First-principles data

compound; space group; case; method; result
LaPt₄Al₂; I4/mmm; -; r²SCAN; N(E) within ~0.2 eV of EF 0.372 states/eV per atom
YbBiO₂; R3̄m; -; PBEsol; "N(E) within ~0.2 eV of EF 0.276 states/eV per atom; Fermi-surface average of vF 5.359 10⁵ m/s"
Fe₂Co; P3̄m1; biaxial ε∥ = -2.4%, (0001) plane; r²SCAN; "N(E) within ~0.2 eV of EF 0.379 states/eV per atom; Fermi-surface average of vF 6.147 10⁵ m/s; near-EF spin polarization -34.33 %; highest spin moment of any atom 2.824 Bohr magnetons; element-resolved orbital moment for the most magnetic element 0.052 Bohr magnetons; E(ε) − E(0) 18.43 meV/atom"
Cd₂PtSn; Cmc2₁; under uniaxial strain of +0.5% in the [001] direction; r²SCAN; "N(E) within ~0.2 eV of EF 0.330 states/eV per atom; E(ε) − E(0) 0.077 meV/atom; stress along the uniaxial loading direction (positive for tension) 0.355 GPa"